DFT results

clean TiN(100), reaction Hacac → C5H7O2* + H* (by C-H scission, with the H going to the surface's N; Hacac = acetylacetone (enol)), 1.16 nm² cell
functional: optB88-vdW//r2SCAN+rVV10
remark: r2SCAN+rVV10 missed its lab check on barriers
activation barrier (from the adsorbed state): 1.43 eV
transition-state energy (relative to the separated reactants): -0.52 eV

bcc W(110) / L10 TiAl(101) junction, listed from the bottom up, matched at 12:6 surface cells, strained by up to 2.4%, close-packed rows parallel
functional: PBEsol + Landauer transport
remark: the same calculation in r2SCAN missed its lab check on sharp joins of pure metals; an idealized interface; its magnetic state is unsure
specific resistance of one spin channel alone (spin up): 3.21 fΩ m²
specific resistance of one spin channel alone (spin down): 3.21 fΩ m²